Computed values

α-cristobalite SiO2(101) with 4.9 single silanols per nm², band of the antisymmetric C-H stretch of CH3 bonded to Hf (2 modes per cell) at the reacting site after the step O-H* + Hf(MeCp)2Me(OMe) → O-Hf(MeCp)2Me* + MeOH, 1.6 nm² cell
functional: rev-vdW-DF2
remark: the product may have lower forms
average length of the stretching bonds: 1.105 Å